crystal; method; remark; energy change on moving the defect from bulk TaN to the boundary (negative if energetically favourable) [eV]
diffusion of the pair of substitutional Cl and a vacancy on N sites along the Σ7 (21-30) twin boundary in WC-type TaN; DFT (PBEsol); "not checked against measurements; not relaxed in its magnetic state"; -5.19